Crystal, Space group, System, Functional, Remark, Result
Sr2HfSnO6, P4/mbm, -, SevenNet-l3i5+D3(BJ) (machine-learned potential), -, highest zone-centre vibration of the computed cell 806.0 cm⁻¹; energy relative to the I4/m order 4.813 meV/atom
Bi2TiAlO6 (bismuth titanium aluminum oxide), R3, -, PET-OMat-S (machine-learned potential), -, elastic constant C44 45.16 GPa; Poisson's ratio (Hill average) 0.327; longitudinal speed of sound in a polycrystal 4.555 km/s; transverse speed of sound in a polycrystal 2.312 km/s; elastic Debye temperature 335.3 K
ScGaAl4N6 (scandium gallium aluminum nitride), Cm, -, PET-MAD-S 1.6 (machine-learned potential), without LO-TO splitting, highest zone-center phonon 819 cm-1
HfTiO4, I-4m2, -, DFT (LDA), -, hole mass (harmonic mean over directions) 2.362 m_e
W6AlSiC4, P-6m2, on the lattice of Ti6AlSiC4, DFT-r2SCAN, -, density of states within about 0.4 eV of the Fermi level 0.594 states/eV per atom
rutile tungsten dioxide, P42/mnm, -, PET-OMAD-S (machine-learned potential), -, bulk modulus 285 GPa
SiSn, P3m1, -, DFT-PBEsol, doubtful: the gap is so narrow that the bands may be inverted, hole mass (harmonic mean over directions) 0.104 m_e
cuprous aluminum tetrachloride (CuAlCl4), P2/m, -, PBE+D4, -, electron effective mass 0.47 m_e
HfZrTiN3 (hafnium zirconium titanium nitride), P3m1, +0.5% biaxial strain in the (0001) plane, DFT-PBEsol, -, strain normal to the (0001) plane -0.415 %
NbMoSe4, Pmma, at 2 GPa, GFN1-xTB (tight binding), -, density of states within about 0.4 eV of the Fermi level 0.547 states/eV per atom
Cs4BiTaF12 (cesium bismuth tantalum fluoride), P-3m1, -3% uniaxial strain along [1-100], HSE06@PBE, -, theoretical band gap 4.6 eV
Mo3WS8 (molybdenum tungsten sulfide), Imm2, -, GFN1-xTB (tight binding), doubtful: it relaxed to a cell whose proportions differ from the given one's by over 8%, theoretical smallest direct gap 1.249 eV
NbC, P-6m2, -, DFT-PBE, -, lowest optical phonon at the zone centre (negative if imaginary) 476.8 cm⁻¹
germanium monosulfide (GeS), -, "nanosheet, +1.2% uniaxial strain in its plane, at right angles to a shortest lattice vector", DFT (LDA), -, lowest optical phonon at the zone centre (negative if imaginary) 77.43 cm⁻¹
LiBaLaTeO6, F-43m, -, DFT-PBE, -, volume 13 Å³/atom
La2TiFeO6, P4/mmm, -, r2SCAN+rVV10, -, magnetic moment 0.4 μB/atom